Computed values

[DFT (r2SCAN)] amorphous Hf69Al31 oxide (remark: a learned potential made the glass): static dielectric constant = 15.819
[DFT (r2SCAN)] amorphous B55Ge23P22 oxide (remark: a learned potential made the glass): static dielectric constant = 4.467